ilmenite-type ZnTiO3 in R-3, start: r²SCAN
functional: G₀W₀@r2SCAN
minimum direct G0W0 band gap (r2SCAN starting point): 5.08 eV
offset of the smallest direct gap above the band gap in G0W0 starting from r2SCAN: 0.02 eV
expt.: band gap 3.1 eV

Mg18Zn8WO27 in No. 166
functional: DFT-r2SCAN
remark: the magnetic order is undecided
net magnetic moment μ: 0.06 μ_B/atom

Ti4GeN3 in No. 194
functional: r2SCAN+rVV10
bulk modulus K: 230 GPa

Ca4Mg3 in No. 148, (10-10) facet
functional: DFT-r2SCAN
remark: perhaps lowered by a distortion
surface energy γ: 0.62 J m⁻²

FeB-type hafnium monoboride, Ta at infinite dilution
functional: DFT-r2SCAN
solution energy of Ta: -0.17 eV
solution energy of Ta referenced to its chemical potential at saturation: 0.00 eV
Ta impurity relaxation volume Ω_rel: -3.9 Å3

CaCu2O4 in No. 88, (110) facet
functional: DFT-r2SCAN
remark: may be polar
surface energy γ: 1.48 J m⁻²

Cd2ZnTe3 in No. 9
functional: a search for surface states (r2SCAN)
remark: may differ on a face or cut of like energy
computed band gap narrowing due to unoccupied surface states: 0.00 eV
computed energy by which filled surface states extend into the bandgap: 0.00 eV
computed total in-gap energy width of surface states: 0.00 eV

Hg8Cd3WTe12 in No. 1
functional: r2SCAN+rVV10
cell volume per atom: 34.7 Å³/atom

Ba3PtZn2 in Pnma
functional: DFT-r2SCAN
ΔEf: -0.43 eV/atom

KHf2N3 in Cmcm
functional: DFT-r2SCAN
cell volume per atom: 15.6 Å³/atom

Ba3SnP3 in No. 14
functional: DFT-r2SCAN
r2SCAN-calculated ε_inf: 9.24

Fe3Co in P63/mmc
functional: DFT-r2SCAN
net magnetic moment μ: 2.50 μ_B/atom
expt.: Fe3Co (phase not stated): saturation moment per atom 2.5 μB (approximate peak value of Fe-Co alloys near this composition)

Zr2PtAl3 in No. 166
functional: DFT-r2SCAN
ΔEf: -0.89 eV/atom

RaSrAuSi3 in No. 69, (111) facet
functional: DFT-r2SCAN
WF: 2.83 eV

SrBe(PO4)F in No. 14
functional: DFT-HSE06
computed band gap: 8.05 eV

Ti5NbC3 in No. 12, rich: C
functional: DFT-r2SCAN
surface energy γ of the lowest-energy face in its most stable termination at the carbon-rich limit: 1.91 J m⁻²
work function of the most stable termination of the lowest-energy surface in the C-rich limit: 4.50 eV